{"formula": "B2 Hf2 W1", "sg": "P4/mbm", "case": "on the lattice of Ta2WB2", "xc": "revTPSS", "density of states within about 0.2 eV of the Fermi level [states/eV per atom]": 0.416}
{"formula": "Ni7Al", "sg": "I4/mmm", "case": "-0.75% biaxial strain in the (100) plane", "xc": "MS-B86bl", "density of states within about 0.2 eV of the Fermi level [states/eV per atom]": 0.955, "spin polarisation near the Fermi level [%]": -56.50, "largest spin moment on one atom [μB]": 0.665}
{"formula": "NbVP", "sg": "P-62m", "xc": "LDA", "density of states within about 0.2 eV of the Fermi level [states/eV per atom]": 0.521}
{"formula": "Pt3 S1 Se2 Te3", "sg": "P3m1", "xc": "LDA", "remark": "doubtful", "density of states within about 0.2 eV of the Fermi level [states/eV per atom]": 0.370}
{"formula": "Ag8 Ni1", "sg": "I4/mmm", "xc": "PBEsol", "density of states within about 0.2 eV of the Fermi level [states/eV per atom]": 0.335, "shear modulus (Hill average) [GPa]": 38.67, "Young's modulus (Hill average) [GPa]": 105.3, "elastic constant C11 [GPa]": 186.0, "elastic constant C12 [GPa]": 78.67, "elastic constant C13 [GPa]": 115.1}
{"formula": "Al2 Mg1 Pt2 Y1", "sg": "P-3m1", "xc": "HSE12s+SOC", "density of states within about 0.2 eV of the Fermi level [states/eV per atom]": 0.408}
{"formula": "Ag3ZnAl6", "sg": "P-3m1", "xc": "PBEsol", "remark": "doubtful", "density of states within about 0.2 eV of the Fermi level [states/eV per atom]": 0.311}
{"formula": "Co1 Pd1 Rh2", "sg": "I-4m2", "xc": "r2SCAN", "density of states within about 0.2 eV of the Fermi level [states/eV per atom]": 1.034, "mean Fermi velocity [10⁵ m/s]": 2.796, "spin polarisation near the Fermi level [%]": -17.93, "largest spin moment on one atom [μB]": 2.332}